Computed values

* rhombohedral VMnRu$_4$Si$_2$ (No. 166): DFT (r2SCAN) ΔE$_f$ -0.63 eV per atom
* tetragonal K$_2$PdCl$_2$F$_4$ (No. 139): r2SCAN + SOC spin splitting ΔE$_{VB}$ 0.00 meV, spin-splitting parameter α of the valence band 0.00 eV Å, conduction-band spin splitting 0.00 meV, k-linear conduction-band spin-splitting coefficient 0.00 eV Å
* rhombohedral Sr$_2$Ir$_3$Sn (No. 166): DFT (r2SCAN) interband contribution to ε$_2$ at 0.5 eV 78, interband contribution to ε$_2$ at 0.75 eV 69, interband contribution to ε$_2$ at 1 eV 47, interband contribution to ε$_2$ at 1.25 eV 38, interband contribution to ε$_2$ at 1.5 eV 32, interband contribution to ε$_2$ at 2 eV 17
* α-quartz SiO$_2$: GW (G0W0@r2SCAN) theoretical energy band gap 9.75 eV; vs experiment: band gap = 8.9 eV (α-quartz)